Computed values

| Compound | Case | Theory | Remark | Result |
|---|---|---|---|---|
| freestanding Hf0.5Zr0.5O2 membrane with (100) faces and 6 cation layers, derived from the polar oIII polymorph (Pca2_1) | polar axis c, Hf and Zr in alternate planes, at -3% biaxial strain, bare | LDA on r2SCAN+rVV10 geometries | not checked against measurements | surface energy per unit area (mean of both faces, relative to the equally strained crystal) 1.89 J/m2; ΔE vs. unstrained bulk m-phase (P21/c) 549.7 meV per cation; E_bulk(parent crystal, same strain) − E_bulk(monoclinic P21/c, unstrained) 77.3 meV per cation; vacuum level of the positively polarized surface relative to the negatively polarized surface -0.15 eV |
| freestanding (100)-oriented antipolar Pbca HfO2 thin film with a thickness of 3 cation layers | indexed on a 10.0 × 5.2 × 5.0 Å cell, bare | r2SCAN+rVV10 | not checked against measurements; it may have no barrier to the lower form; only metastable | surface energy per unit area (mean of both faces) 2.69 J/m2; E_rel (reference: bulk monoclinic P21/c) 1497.0 meV per cation; ΔE above the lowest-energy configuration found for the same film 443 meV per cation; magnitude of the vacuum potential step across the slab 0.25 eV |
| a free-standing (001) film of 6 cation layers cut from non-polar orthorhombic (Pbcn) ZrO2 | indexed on a 5.0 × 5.6 × 5.2 Å cell, with 2 H2O taken up on each face per 28 Å² cell | r2SCAN on r2SCAN+rVV10 geometries | the same calculation in r2SCAN+rVV10 missed its lab check; the Pbcn crystal isn't quite a minimum; it may have no barrier to the lower form; only metastable | surface energy per unit area (mean of both faces, relative to the crystal and free H2O at 0 K) -0.24 J/m2 |